{"compound": "monoclinic ordered Sc0.5Al0.5N", "space_group": "#12", "method": "DFT (r2SCAN)", "average distance from the Al site to its 6 nearest neighbors [Å]": 2.113}
{"compound": "monoclinic Li2LaAlTe4", "space_group": "#10", "method": "DFT (r2SCAN)", "average distance from the Al site to its 6 nearest neighbors [Å]": 2.920}